* La4Co2Sn5 (C2/m): r2SCAN meta-GGA average volume per atom 26.0 Å³/atom
* Mn2Cr3FeO8 (R-3m), neutral Fe-on-Cr antisite, 28-atom cell: r2SCAN meta-GGA mean radial displacement of the defect's first coordination shell (positive outward) 0.033 Å, maximum host-atom displacement 0.035 Å
* Ru-Ni-Cu compound RuNi$_{2}$Cu$_{3}$ (Pm, monoclinic): DFT (PBEsol) density of electronic states g(E) within roughly 0.4 eV on either side of the Fermi level 1.027 states/eV per atom
* Cu-In-Sn compound Cu$_{6}$InSn (P-6m2, hexagonal), (11-20) slab, 5.4 Å thin film: DFT (PBEsol) calculated energy gap 0.00 eV